First-principles data

α-quartz SiO$_{2}$(0001) surface with 9.7 geminal OH groups per nm², etch step (*O)SiF3 + HF(g) + MeOH(g) → *OH + CH3OH(g) + SiF4(g) (HF breaking the last Si-O back bond, with MeOH as the proton's relay; once the site has reacted with 1 HF), cell area 1.44 nm²
functional: HSE06-D3(BJ)//r2SCAN+rVV10
remark: r2SCAN+rVV10 missed its lab check on barriers
E$_{a}$ (from the adsorbed state): 1.32 eV
TS energy relative to isolated reactants: 0.02 eV
E(TS) − E(adsorbed products): 0.77 eV
overall barrier height (greatest energy of any state above any preceding one, desorption steps included): 1.32 eV